Simulation summary

Within MACE-MPA-0 (machine-learned potential), intermetallic W$_{2}$RuAl$_{5}$ (space group P4/mmm) (+1.12% shear strain between [100] and [001]) is found to have a shear stress τ of 0.887 GPa.
Within LDA, cesium indium bismuth chloride (Cs$_{2}$InBiCl$_{6}$) (space group P4/mmm) (+1.5% shear strain between [110] and [001]) is found to have a shear stress τ of 0.028 GPa.
Within LDA, L12-ordered CuPt$_{3}$ (+3.6% shear strain between [110] and [001]) (remark: doubtful) is found to have a shear stress τ of 4.441 GPa.
Within PBE, cubic BTO (space group Pm$\bar{3}$m) (+2.25% shear strain between [110] and [001]) is found to have a shear stress τ of 2.680 GPa.
cubic strontium nickel molybdate (+4.5% shear strain between [001] and [110]) was studied in PBEsol, where its shear stress τ equals 3.525 GPa.
Within optB88-vdW, yttrium bismuth antimonide (Y$_{4}$Bi$_{3}$Sb) (space group Pm$\bar{3}$m) (+4.5% shear strain between [110] and [001]) is found to have a shear stress τ of 0.912 GPa.
Ta2WMoAl12 (space group Pmmm) (+1.5% shear strain between [001] and [010]) was studied in EAM (force field), where its shear stress τ equals 0.543 GPa.
As1 Ga2 N1 (space group P3m1) (+4.5% shear strain between [11-20] and [1-100]) was studied in PBE, where its shear stress τ equals 1.671 GPa.
intermetallic Mg$_{5}$Hg$_{3}$ (space group P6$_{3}$/mcm) (+3% shear strain between [1-100] and [11-20]) was studied in PBE, where its shear stress τ equals 0.754 GPa.
Within LDA, Ge2SSe (space group Pmn21) (+3.6% shear strain between [100] and [001]) is found to have a shear stress τ of 1.895 GPa.
Within PBE+D3, L12 AuCu3 (space group Pm-3m) (+2.25% shear strain between [110] and [001]) (remark: doubtful) is found to have a shear stress τ of 1.704 GPa.
Within PBEsol, silver copper chromium oxide (AgCuCr$_{2}$O$_{4}$) (space group C2/m) (+2.25% shear strain between [100] and [010]) (remark: doubtful) is found to have a shear stress τ of 0.565 GPa.